Simulation summary

formula, symmetry, case, functional, result
indium gold arsenide InAuAs2, "C2/m, no. 12", "(001) in-plane biaxial strain of +1.6%, no out-of-plane cell relaxation", DFT (PBEsol), electronic DOS in a window of about ±0.2 eV centered on the Fermi energy 0.251 states/eV per atom; average electron speed at the Fermi level 8.871 10⁵ m/s; strain energy 5.285 meV per atom; avg. in-plane stress (+ = tension) 2.571 GPa
Ti3Co4Cu intermetallic, "R-3m, no. 166", -, r2SCAN meta-GGA, electronic DOS in a window of about ±0.2 eV centered on the Fermi energy 0.729 states/eV per atom; VRH shear modulus G 46.21 GPa; Hill-averaged Young's modulus 128.8 GPa; elastic modulus C11 309.1 GPa; elastic modulus C12 167.0 GPa; elastic modulus C13 134.6 GPa